Calculated properties

Task: estimate the DFT-r2SCAN result for a neutral Sc-on-Cr antisite (site 2 of 2) in ScVCr2O6 [R3] (40-atom cell).
Answer: net spin moment of the cell 13 μB and largest spin moment on one atom 2.523 μB

Q: What does r²SCAN+rVV10 give for substitutional I on the Br site (I_Br) (next to 3 Mn) in a sheet of PbMn2Br6 (on 1 of 18 sublattice sites)?
A: The electron affinity is 3.71 eV.